gaseous Ru(CO)3(NCMe) (name: (acetonitrile)tricarbonylruthenium) was studied in ωB97X-D3(BJ), where its widest C–Ru–N angle equals 173 degrees.

Within ωB97X-D3(BJ), gaseous Ru(CO)3(NH3)⁻ (doublet, anion of: amminetricarbonylruthenium) is found to have a widest C–Ru–N angle of 149 degrees.

Within ωB97X-D3(BJ), gaseous Ru(CO)3(N2)⁺ (doublet, cation of: tricarbonyl(dinitrogen)ruthenium) is found to have a widest C–Ru–N angle of 180 degrees.

Within ωB97X-D3(BJ), gaseous Ru(CO)3(py) (name: tricarbonyl(pyridine)ruthenium) is found to have a widest C–Ru–N angle of 172 degrees.

gaseous Ru(CO)3(tBu-dad)⁺ (doublet, cation of: tricarbonyl(1,4-di-tert-butyl-1,4-diazabutadiene)ruthenium) was studied in ωB97X-D3(BJ), where its widest C–Ru–N angle equals 168 degrees and its angle N-Ru-N equals 78 degrees.